| crystal | system | functional | remark | log10 of the reaction probability per collision from the gas (300 °C, if the layer doesn't block it) |
|---|---|---|---|---|
| reaction H2O* → OH* + H* on Ru(0001) precovered with 1.3 DMBD per nm² | 1.59 nm² cell, dmbd: 2,3-dimethylbutadiene | harmonic transition-state theory on optB88-vdW//rev-vdW-DF2 | the same calculation in rev-vdW-DF2 missed its lab check on clean surfaces' barriers; any barrier to entering the layer is left out | -3.2 |